H interstitial near the Al2O3–Si(001) interface, 0.2 Å into the Si from interface 2, the lower (001) face of Si against Al2O3, bonded to 1 O at charge +1, bonded to 1 Si at charge -1
functional: HISS
remark: one site in one model; a metastable level in HSE06; the same calculation in HSE06 missed its lab check
thermodynamic transition level ε(+1/0) relative to the Si valence band maximum: 1.05 eV
thermodynamic transition level ε(0/-1) relative to the Si valence band maximum: 0.64 eV

c-Si (Fd-3m) at a substitutional Te doping level of 2.3×10²⁰ cm⁻³ (atomic fraction 0.463%), periodic doping, neutral charge state, lattice vectors held at pristine r2SCAN values, -43m symmetry at the dopant
functional: r2SCAN
remark: not checked against measurements
average bond length around Te: 2.660 Å
magnitude of the Te off-centring from the lattice site: 0.00 Å
mean nearest-neighbour distance at the substitution site in the pristine host: 2.357 Å

monoclinic InGaZnO4 (P2/m, monoclinic), gallium-site vanadium, Ga and Zn ordered in rows, charge +1, spin 1/2, about Cs symmetry, nucleus: Zn with 4 O at 1.96 to 2.02 Å, 3.25 Å from the atom with the most spin, mean of 2 alike
functional: r2SCAN on HSE06 geometries
remark: the isotropic part lacks core polarization
⁶⁷Zn isotropic hyperfine interaction A_iso: 8.34 MHz
⁶⁷Zn anisotropic hyperfine constant b (A∥ = a + 2b): 0.25 MHz

gaseous MgHEt, name: ethylhydridomagnesium
functional: CCSD(T)//ωB97X-D3(BJ)
remark: not checked against measurements; the ion is at best metastable
adiabatic electron affinity (AEA): 0.12 eV
anion vertical electron detachment energy (VEDE): 0.54 eV

surface reaction AlCl3F* → AlCl3* + F* on the Al-terminated γ-TiAl(110) surface
functional: RPBE//rev-vdW-DF2
activation barrier relative to the adsorbed reactant: 0.23 eV

gaseous ScCl(OiPr), name: chloro(isopropoxo)scandium
functional: ωB97M-V//ωB97X-D3(BJ)
remark: not checked against measurements
adiabatic IP: 6.23 eV

shorted capacitor of (0001)-oriented wurtzite-type AlN with (001)-oriented, RuO2-terminated SrRuO3 electrodes, 8 cation planes thick, cubic perovskite SrRuO3 strained to fit the film, single domain
functional: HSE06 band edges on the r2SCAN+rVV10 line-up
remark: this method missed its lab check; an electrode reconstructed; an interface reacted; sensitive to spin
electron barrier Φ_e at the interface with negative bound polarization charge: 3.35 eV
n-type SBH (polarization into the interface): 2.46 eV
p-type Schottky barrier with polarisation pointing away from the interface: 2.30 eV
E_F − E_V at the interface that the polarisation points towards: 3.19 eV

elementary step AlH2(N(CH3)3)* → AlH(N(CH3)3)* + H* over the Ir(111) slab
functional: RPBE//rev-vdW-DF2
activation barrier relative to the adsorbed reactant: 0.13 eV

beta-Si3N4 (P63/m), Ag migration by the interstitial mechanism, path: the lowest for long-range travel along one line, charge +1
functional: r2SCAN
remark: not checked against measurements
diffusion energy barrier: 0.07 eV
volume of migration, defined as +∂E_m/∂p: 0.1 Å^3
slope of migration energy vs. tensile biaxial strain in the (001) plane: -7 meV/%
slope of the hopping barrier versus tensile strain for uniaxial loading along [100]: -2 meV/%

amorphous In-Ga oxide (In:Ga = 2:1), Ga atom (neighbours O at 1.83, 1.85, 1.88 and 1.88 Å; nearest metal Ga at 2.87 Å; 2.8 Å from the defect) at interstitial H (charge +1; as a hydroxyl; nearest metals Ga at 2.4 Å, In at 2.7 Å, Ga at 2.8 Å, Ga at 3.0 Å and In at 3.2 Å)
functional: r2SCAN
remark: such values missed their lab check; a learned potential made the glass
gallium-71 quadrupolar coupling C_Q: -14.5 MHz
EFG tensor asymmetry: 0.41

cristobalite-like GeSe2 (I-42d, tetragonal), germanium-site antimony
functional: r2SCAN+rVV10
number of unpaired spins in charge state +1: 0.0
number of unpaired spins in charge state 0: 1
number of unpaired spins in charge state -1: 0.0
μ_Sb in the PAW sphere at defect charge state q = 0: 0.11 Bohr magnetons

HfO2 in the tetragonal P42/nmc structure with Ba replacing 3.12% of the cations, charge-balanced by vacancies on 1.56% of the O sites, epitaxial constraint: polar phase (001), biaxial strain -1%, orientation of lowest energy for this phase, 1 SQS, Hf31BaO63
functional: HSE06 on r2SCAN+rVV10 geometries
remark: not checked against measurements; the tetragonal cell is distorted, and is tetragonal only on average
computed band gap E_g (counting any defect levels): 5.9 eV

cubic TiN (Fm-3m, cubic), freestanding 1.8 nm (110) film, 12 monolayers
functional: PBEsol on rescaled r2SCAN geometries
remark: not checked against measurements
energy per atom relative to the bulk crystal at 0 K: 0.195 eV/atom
(E − E_bulk)/A at 0 K (A the nominal surface area): 3.00 J m⁻²

gas-phase oxidative addition Rh(C2H4)(acac) + Si2H6 → Rh(C2H4)(SiH3)2(acac), acac: acetylacetonate
functional: transition-state theory with Eckart tunneling on ωB97M-V//ωB97X-D3(BJ)
remark: this method missed its lab check on rates; in ωB97M-V at 300 °C it's limited by collisions, so only an upper bound; overstated, as the saddle lies below the reactants; may be far slower at low pressure
log10 of the high-pressure-limit rate constant (cm³ molecule⁻¹ s⁻¹) at 100 °C: -9.5
log10 of the high-pressure-limit rate constant (cm³ molecule⁻¹ s⁻¹) at 200 °C: -9.4
log10 of the high-pressure-limit rate constant (cm³ molecule⁻¹ s⁻¹) at 300 °C: -9.4
log10 of the high-pressure-limit rate constant (cm³ molecule⁻¹ s⁻¹) at 400 °C: -9.4

amorphous indium gallium oxide with an atomic In:Ga ratio of 1:2, O atom (bonded to 3 Ga at 1.86 to 1.95 Å), quenched structure 1, no defects
functional: r2SCAN with semicore states
remark: such values missed their lab check; a learned potential made the glass
nuclear quadrupole coupling constant C_Q of ¹⁷O: 4.35 MHz

gas-phase dissociative electron attachment e⁻ + InCl(OMe) → In(OMe) + Cl⁻
functional: B2GP-PLYP-D3(BJ)//ωB97X-D3(BJ)
remark: not checked against measurements
thermochemical reaction threshold ΔE(0 K): -1.60 eV